First-principles data

| Compound | Case | Theory | Remark | Potential energy (relative to the slab at rest and the projectile far away) [eV] |
|---|---|---|---|---|
| Si(100)-(2×1) with Br-saturated dimers (1 Br on each dimer Si) | one impact of a neutral 25 eV Ar atom, incident along the normal, aimed at a point 0.1 Å from the highest atom, which is Br, on a line that passes 0.10 Å from Br 2.1 Å above the top and 0.70 Å from Si at the top, slab at 0 K, at the moment of the greatest force on the projectile | r2SCAN+rVV10 on r2SCAN geometries | not checked against measurements; one trajectory, not a mean | 17.74 |